Crystal & Space group & System & Functional & Remark & Result \\
\hline
Cs/1T-HfSe$_{2}$ monolayer with one upper-face Se monovacancy (one Cs atom, no substrate) & - & - & r2SCAN+rVV10 & this method missed its lab check; may not be converged & energy at the top of the pass-through barrier, relative to the atom far from the sheet 3.16 eV; saddle-point energy for Cs permeation through the sheet, relative to bulk Cs 3.94 eV; transition-state energy for passing through the sheet, relative to an adatom on the pristine sheet 6.04 eV \\
GaN & - & gallium-site silicon next to gallium-site aluminum, charge +1, Cs symmetry, local vibrational mode: the 4th highest of 9 found about its light atoms, mainly a stretch of N-Si & r2SCAN & further local modes may be missing; may lie within the host's longitudinal optical band & harmonic frequency 761 1/cm; harmonic frequency with the defect's ²⁸Si replaced by ³⁰Si 758 1/cm \\
baddeleyite (ZrO$_{2}$) & - & zirconium-site silicon next to zirconium-site germanium, minimum-energy configuration at every charge state & r2SCAN & the supercell may bias an open shell's anisotropy; not checked against measurements & algebraically smallest eigenvalue of P$_{ij}$, the elastic dipole tensor, in the +1 charge state with E$_{F}$ at the valence-band edge (positive if the crystal expands) -12.1 eV; middle eigenvalue of the elastic dipole tensor, charge state +1, E$_{F}$ at the valence band maximum (positive for lattice expansion) -7.9 eV; maximum principal elastic dipole, charge +1, E$_{F}$ − E$_{VBM}$ = 0 (positive for expansion) 1.7 eV \\
the aqueous cleavage of the Ge-Se bond of GeH2(OH)-SeGeH3 (a cluster model of GeSe) by HBr & - & 3 further explicit waters, etchant at 1 mol/L, its parts already together, direct path with no adduct & LC-ωPBE-D3(BJ)/SMD//B3LYP-D4 & this method missed its lab check & ΔG of the reactant complex vs. separated reactants (25 °C) 8.9 kJ/mol; ΔG$_{PC}$ relative to isolated reactants (T = 25 °C) 39.8 kJ/mol \\
reaction TiCpCl3* → TiCpCl2* + Cl* on Si-terminated C54-TiSi2(111) precovered with 13.9 H per nm² & - & 1.36 nm² surface supercell & optB88-vdW//rev-vdW-DF2 & the same calculation in rev-vdW-DF2 missed its lab check on clean surfaces' barriers; the surface itself rearranges; may include a further rebuilding of the surface & transition-state energy relative to the adsorbed reactant 0.87 eV; transition-state energy referenced to the vapour-phase reactant 0.14 eV \\
rutile TiO$_{2}$ & P4$_{2}$/mnm & titanium-site tungsten, charge 0, spin 1, about Cs symmetry, nucleus: W with 6 O at 1.87 to 1.99 Å, part of the defect, 3.61 Å from the atom with the most spin & PBEsol on HSE06 geometries & - & local spin population from Voronoi analysis 0.410 electrons \\
Br-modified Si(100) (6.8 Br atoms/nm² added to the clean p(2×2) buckled-dimer surface) & - & recoil ejection of SiBr from the surface, T = 0 K, supercell area 1.18 nm², one trajectory following a 16.57 eV outward normal recoil of the whole SiBr species, with its Si atom 2.10 Å deeper than the topmost atom and 3 Si–Si bonds to the surface & r2SCAN molecular dynamics & - & magnetic moment summed over the atomic spheres of the SiBr at 81.56 fs 0.23 μB; magnetic moment summed over the atomic spheres of the SiBr at 95.44 fs 0.27 μB; magnetic moment summed over the atomic spheres of the SiBr at 107.73 fs 0.18 μB; magnetic moment summed over the atomic spheres of the SiBr at 122.6 fs 0.19 μB \\
ZnO & - & zinc-site cobalt, charge state 0, 3 unpaired spins, defect concentration 1e20 cm⁻³, isotropic average & r2SCAN + T-matrix and Boltzmann transport & this method missed its lab check; leaves out scattering by the defect's spin or reorientation; the change in the bonds probably reaches beyond the atoms calculated & relative decrease in lattice thermal conductivity κ$_{L}$ at room temperature 0.85 %; increase in inverse thermal conductivity at room temperature 0.18 m K/kW \\
monoclinic HfO$_{2}$ & P2$_{1}$/c & vacant oxygen site next to oxygen-site sulfur, on O bonded to 3 Hf at 2.08 Å on average and O bonded to 3 Hf at 2.08 Å on average, magnetization 1 μB per cell at charge +1 and 0 μB per cell at charge 0, not the lowest-energy form at charge 0 & HSE06 & such barriers missed their lab check, and real ones can be far lower & classical barrier to electron trapping by the defect in charge state +1, from configuration-coordinate curves 0.05 eV; Marcus activation energy for electron capture by the defect in charge state +1 0.03 eV \\
2H-WSe2 (P63/mmc) with F on 1% of the Se sites (3.2×10²⁰ cm⁻³) & - & bulk layered crystal, periodic array of neutral dopants, at the undoped r2SCAN+rVV10 lattice, site symmetry m, no spin-orbit coupling & r2SCAN on r2SCAN+rVV10 geometries & not checked against measurements; another form is close in energy, and other methods may prefer it & Ω$_{cell}$ × rms electron–dopant matrix element M$_{kk}$′ for k and k′ 0.76 Å⁻¹ apart at 0.01 eV from the band edge 40 eV Å³ \\
Mo$_{3}$Si & Pm$\bar{3}$n & V_Mo–Cl complex & RPBE on rescaled r2SCAN geometries & not checked against measurements & log₁₀ c$_{v}$ for 50% Cl trapping at 100 °C (c$_{v}$ in vacancies per host atom) -74.8; log₁₀ c$_{v}$ for 50% Cl trapping at 400 °C (c$_{v}$ in vacancies per host atom) -41.7; log₁₀ c$_{v}$ for 50% Cl trapping at 800 °C (c$_{v}$ in vacancies per host atom) -26.4 \\
germanium (100) surface, initially bare with p(2×2) buckled dimers, with 6.3 × 10¹⁴ I atoms/cm² adsorbed & - & surface unit cell of 1.28 nm² & RPBE//r2SCAN+rVV10 & r2SCAN+rVV10 missed its lab check on level shifts & ΔE$_{vac}$ vs. the unmodified surface (referenced to the potential deep in the slab) 0.65 eV \\
aqueous-phase scission of the silicon–oxygen bond in Si(OSiH$_{3}$)$_{3}$-OSiH$_{3}$ (a molecular model for SiO$_{2}$) by the H$_{2}$F$_{3}$⁻ ion & - & associative attack at 1 molar etchant, with 3 more water molecules included explicitly & LC-ωPBE-D3(BJ)/SMD//B3LYP-D4 & this method missed its lab check & ΔG$_{PC}$ relative to isolated reactants (T = 25 °C) 42.6 kJ/mol \\
a layer of atomic O on the Rh(100) surface & - & 5.2 O atoms/nm² & BEEF-vdW on rescaled rev-vdW-DF2 geometries & the same calculation in rev-vdW-DF2 missed its lab check on pure metals & ⟨E$_{ads}$⟩ per O, reference H$_{2}$O(g) − H$_{2}$(g), negative if exothermic 0.54 eV \\
ligand redistribution Pt(CH$_{3}$)$_{2}$(CO)$_{2}$(g) + AlH$_{3}$(g) → PtH(CH$_{3}$)(CO)$_{2}$(g) + AlH$_{2}$(CH$_{3}$)(g) & - & - & PW6B95-D3(BJ)//ωB97X-D3(BJ) & not checked against measurements & enthalpy change from reactants to products at 298 K -45.8 kJ/mol \\
bare θ-TaN(0001), ending in Ta & - & ordered monolayer of the thiol C6H6S (R-SH → RS* + ½ H2, R = phenyl), 2-molecule cell, 3.84 molecules/nm² & rev-vdW-DF2 & this kind of calculation missed its lab check; such changes were mostly too negative; a ring has leant over, and binds through its carbons & work-function modification Δϕ due to the coating -2.19 eV \\
amorphous In-Ga-Zn-O (In:Ga:Zn = 3:2:1) & - & Ga atom (with a share of the trapped electrons; neighbours O at 1.86, 1.87 and 1.89 Å; nearest metal In at 2.53 Å; 1.68 Å from the defect) at an O vacancy holding one H (charge -1; as H on metal; the missing O was bonded to 2 In and 1 Ga; nearest metals Ga at 1.7 Å, In at 1.8 Å, In at 2.2 Å, Ga at 3.1 Å and Ga at 3.4 Å) & LAK ΔSCF on r2SCAN geometries & not checked against measurements; a learned potential made the glass; it may ionize in a larger cell; metals trap two of the electrons, and in HSE06 such forms are almost never as stable as charge +1; without the cell's charged background, about 0.2 eV higher per unit of positive charge & Ga 2p XPS binding energy shift vs. the mean over Ga atoms in the defect-free film -0.81 eV \\
bare GaAs(111)B-(2×2) & - & reaction H2S(g) → SH* + H* (dissociative adsorption) at two atoms of one trimer (bare As and bare As), surface cell area 1.66 nm² & transition-state theory on RPBE//r2SCAN+rVV10 & r2SCAN+rVV10 missed its lab check on barriers & log₁₀ of the rate of crossing the barrier from the gas, per free site, in s⁻¹, at p = 1 Torr and T = 400 °C -9.6; log₁₀ of the rate of crossing the barrier from the gas, per free site, in s⁻¹, at p = 1 Torr and T = 550 °C -7.3; log₁₀ of the rate of crossing the barrier from the gas, per free site, in s⁻¹, at p = 1 Torr and T = 700 °C -5.6 \\
low-density a-InGaZnO$_{4}$ model with ρ = 5.53 g·cm⁻³ & - & O atom (bonded to 2 In, 1 Ga and 1 Zn; 3.09 Å from the defect) at an O vacancy with one H 2.7 Å away (charge -1; as H on metal; the missing O was bonded to 2 In and 1 Zn; the metals nearest to the vacant site are Zn at 1.7 Å, In at 1.7 Å, In at 2.3 Å, Zn at 3.2 Å and In at 3.3 Å) & r2SCAN & not checked against measurements; a learned potential made the glass; metals trap two of the electrons, and in HSE06 such forms are almost never as stable as charge +1; without the cell's charged background, about 0.2 eV higher per unit of positive charge; with the core hole its sign may differ & O 1s XPS binding energy shift (initial-state approximation) referenced to the mean of all O sites in the defect-free film 0.32 eV; defect-induced initial-state shift in the O 1s binding energy of the same atom -0.36 eV \\
Hf on Al's site near the interface of amorphous HfO2 on amorphous Al2O3 & - & 0.4 Å into the amorphous Al2O3 from interface 1, at a site bonded to 5 O & HSE06 & one site in one model; not converged with the cell's size; this method missed its lab check; includes rebonding & Franck–Condon (vertical) transition level from charge 0 to +1, above E$_{v}$ of a-HfO$_{2}$ 2.54 eV; structural relaxation energy after vertical charging, q = 0 to q = +1 1.91 eV; configuration coordinate displacement ΔQ for the +1/0 transition 8.2 amu^½ Å \\
O vacancy with added NH near the interface of Al2O3 on Al0.25Ga0.75N(0001) & - & 0.8 Å deep in a-Al$_{2}$O$_{3}$ on Ga-face Al$_{0.25}$Ga$_{0.75}$N (0001), interface 1 & HSE06 & one site in one model & total spin moment in charge state 0 0.00 μB \\
AlH3(N(CH3)3) adsorbed on Al-terminated θ-CuAl2(001) precovered with 6.2 I per nm² & - & 1.46 nm² surface supercell & rev-vdW-DF2 & the layer rearranges into a higher form than its reference, and a lower one may exist & shortest bond between an Al atom of the adsorbate and an Al atom of the surface 2.85 Å; minimum adsorbate–surface H–Al distance 1.75 Å; Al-N bond length of the adsorbed species 2.11 Å; C-N bond length of the adsorbed species 1.49 Å; longest intra-adsorbate Al-H bond length 1.92 Å \\
HfC & Fm$\bar{3}$m & vacancy-assisted tantalum migration, substitutional on the Hf site, paired with V_Hf & PBEsol on r2SCAN geometries & the same calculation in r2SCAN missed its lab check & Q at fixed vacancy concentration 6.26 eV \\
4H-SiC & P63mc & Re on Si's site, 4H polytype, charge +1, spin 1, on the quasi-cubic site of Si, about C3v symmetry, nucleus: C with 4 Si at 1.88 Å, 4.82 Å from the atom with the most spin, mean of 3 alike & HSE06 & - & isotropic ¹³C hyperfine coupling constant 1.48 MHz; dipolar ¹³C hyperfine coupling constant T (A∥ = a$_{iso}$ + 2T) 0.40 MHz; local spin population from Voronoi analysis 0.005 electrons; PAW-sphere p spin population of the atom 0.003 electrons \\